{"compound": "Al3Ir", "space_group": "P63/mmc", "system": "freestanding [2-1-10]-oriented nanowire, 0.85 nm in diameter,, modeled as a periodic Al12Ir4 cell of 16 atoms", "method": "DFT-r2SCAN", "remark": "partly reconstructed from the ideal cut", "mean change in bond length on relaxing from the ideal cut [%]": -2.5, "largest distance between nuclei across the wire [Å]": 7.5}